{"compound": "Zn2Hg3CdTe6", "space_group": "P3m1", "method": "SevenNet-l3i5 (machine-learned potential)", "heat of formation [eV per atom]": -0.30}
{"compound": "ordered GaP0.5As0.5", "space_group": "R3m", "method": "GFN1-xTB (tight binding)", "Voigt–Reuss–Hill shear modulus [GPa]": 33.65, "Young's modulus (Voigt–Reuss–Hill average) [GPa]": 85.57, "elastic tensor component C11 [GPa]": 112.5, "elastic tensor component C12 [GPa]": 41.01, "elastic tensor component C13 [GPa]": 33.25, "elastic tensor component C33 [GPa]": 121.6}
{"compound": "ordered HfTa0.5Nb0.5N2", "space_group": "Pmm2", "method": "optB88-vdW", "heat of formation [eV per atom]": -1.71}
{"compound": "SnHg2NiLi4", "space_group": "R3m", "system": "+1.6% axial strain in the [0001] direction", "method": "GGA-PBEsol", "density of electronic states g(E) within roughly 0.2 eV on either side of the Fermi level [states/eV per atom]": 0.341, "total energy per atom referenced to zero strain [meV atom⁻¹]": 1.071, "uniaxial stress σ (positive in tension) [GPa]": 1.364}